How well do first-principles methods describe TlBC4N4 (I41/a)?

Density. Calculations give 2.98 g/cm³ with r2SCAN and 3.14 g/cm³ with r²SCAN+rVV10. Experiment gives 2.895 g/cm³ (tetragonal, calculated from X-ray cell).